DFT results

Q: What does DFT-r2SCAN give for Ga3Al2N4P (R3m) (at 9 GPa)?
A: The lattice constant a is 3.201 Å, the lattice constant c is 40.17 Å, the density is 4.893 g/cm³, the mean distance to the nearest neighbour is 1.930 Å, the shortest distance from N to its first shell of neighbours is 1.865 Å and the longest distance from N to its first shell of neighbours is 1.952 Å.

Task: estimate the DFT-r2SCAN result for CZGeS (Ama2, No. 40).
Answer: lattice constant a 7.715 Å, lattice constant b 7.476 Å, lattice constant c 10.47 Å, density 4.328 g/cm³, mean distance to the nearest neighbour 2.257 Å and shortest distance from S to its first shell of neighbours 2.219 Å
In experiments on Cu2ZnGeS4 (orthorhombic wurtz-stannite, Pmn21), the density is 4.37 g/cm³ (observed).

Task: estimate the DFT-r2SCAN result for Cd₃Zn₅Se₄Te₄ (R3m, No. 160) (-1.5% [0001] uniaxial strain).
Answer: lattice constant a 4.294 Å, lattice constant c 83.42 Å, density 5.575 g/cm³, mean distance to the nearest neighbour 2.566 Å, shortest distance from Te to its first shell of neighbours 2.611 Å and longest distance from Te to its first shell of neighbours 2.806 Å

Q: What does DFT-r2SCAN give for CaLaSe₂ (P4/mmm, No. 123) (biaxial ε∥ = +0.75%, (001) plane)?
A: The lattice constant a is 4.297 Å, the lattice constant c is 6.031 Å, the density is 5.024 g/cm³, the mean distance to the nearest neighbour is 3.015 Å, the shortest distance from Ca to its first shell of neighbours is 3.015 Å and the longest distance from Ca to its first shell of neighbours is 3.038 Å.

Q: What does DFT-r2SCAN give for Pb₃SnSe₂Te₂ (R3m, No. 160)?
A: The lattice constant a is 4.466 Å, the lattice constant c is 43.75 Å, the density is 7.603 g/cm³ and the mean distance to the nearest neighbour is 3.133 Å.

Task: estimate the DFT-r2SCAN result for ZnMn2SnO6 (R3) (no spin).
Answer: lattice constant a 5.076 Å, lattice constant c 13.29 Å, density 6.550 g/cm³ and mean distance to the nearest neighbour 1.940 Å

Q: What does DFT-PBEsol give for TaCo2 (Fd-3m) (at 6 GPa)?
A: The lattice constant a is 6.597 Å, the density is 13.83 g/cm³, the mean distance to the nearest neighbour is 2.466 Å, the shortest distance from Ta to its first shell of neighbours is 2.735 Å, the longest distance from Ta to its first shell of neighbours is 2.856 Å and the change in volume is -2.089 %.
As measured, TaCo2 (α, MgZn2 type, P63/mmc) at ambient pressure has a density of 12.73 g/cm³ (X-ray density, X-ray diffraction). As measured, TaCo2 (MgCu2 type, Fd-3m) at ambient pressure has a = 6.765 Å.

Task: estimate the HSE06+D3 result for C₁₆H₁₁N₃ (P1̄, No. 2).
Answer: lattice constant a 8.490 Å, lattice constant b 8.691 Å, lattice constant c 8.940 Å, density 1.386 g/cm³, mean distance to the nearest neighbour 1.159 Å and shortest distance from H to its first shell of neighbours 1.079 Å

Q: What does DFT-PBEsol give for YAl2Ga6 (P6/mmm)?
A: The lattice constant a is 7.894 Å, the lattice constant c is 3.030 Å, the density is 5.698 g/cm³ and the mean distance to the nearest neighbour is 2.690 Å.

Task: estimate the DFT-PBEsol result for Ni₅Cu₂Au₂ (Immm, No. 71).
Answer: lattice constant a 3.602 Å, lattice constant b 7.729 Å, lattice constant c 7.819 Å, density 12.43 g/cm³, mean distance to the nearest neighbour 2.485 Å and shortest distance from Ni to its first shell of neighbours 2.461 Å

Task: estimate the DFT-r2SCAN result for ε-tricobalt nitride (ferromagnetic order).
Answer: lattice constant a 4.540 Å, lattice constant c 4.283 Å, density 8.291 g/cm³ and mean distance to the nearest neighbour 1.872 Å
When Co3N (hexagonal close-packed) is measured, the density is 7.92 g/cm³.

Task: estimate the DFT-r2SCAN result for Zn₂WMoN₄ (P6̄m2, No. 187).
Answer: lattice constant a 2.909 Å, lattice constant c 10.76 Å, density 9.827 g/cm³ and mean distance to the nearest neighbour 2.136 Å

Task: estimate the DFT-r2SCAN result for Hf2NiSi2 (C2/m) (+2.4% biaxial strain in the (001) plane).
Answer: lattice constant a 9.898 Å, lattice constant b 3.947 Å, lattice constant c 9.277 Å, density 9.877 g/cm³, mean distance to the nearest neighbour 2.467 Å and shortest distance from Ni to its first shell of neighbours 2.296 Å

Task: estimate the rVV10 result for O (Cmcm) (started as Cmcm) (remark: doubtful).
Answer: lattice constant a 7.483 Å and lattice constant b 4.065 Å

Q: What does DFT-PBEsol give for MgPb2ZnS4 (I-4) (remark: doubtful: the cell's symmetry or starting geometry may have kept it from a lower structure)?
A: The lattice constant a is 6.282 Å, the lattice constant c is 10.76 Å and the density is 4.946 g/cm³.

Q: What does r2SCAN+D3(BJ) give for Sc3TeS2 (P-3m1)?
A: The lattice constant a is 3.759 Å, the lattice constant c is 21.89 Å, the density is 4.049 g/cm³, the mean distance to the nearest neighbour is 2.671 Å, the shortest distance from Te to its first shell of neighbours is 2.873 Å and the longest distance from Te to its first shell of neighbours is 2.941 Å.